Simulation summary

According to ωB97M-V//ωB97X-D3(BJ), the gas-phase dissociative ionization e⁻ + SiI(NMe2)3 → SiI(NMe2)2⁺ + NMe2 + 2 e⁻ (remark: not checked against measurements) has a 0 K thermochemical limit for the reaction of 9.85 eV.

According to r2SCAN+rVV10, perovskite SrTiO3 with 1 In for Ti and 1 F for O in 8 formula units (lowest arrangement found, stress-free, space group P1, pseudocubic axes a ≤ b ≤ c) (remark: not checked against measurements; omits the quantum motion that keeps real SrTiO3 non-polar; includes local shifts around the defects) has an average polar displacement of Ti along a of 0.055 Å, an average Ti polar off-centering along b of 0.041 Å and a mean polar off-centring of titanium along the c axis of 0.058 Å.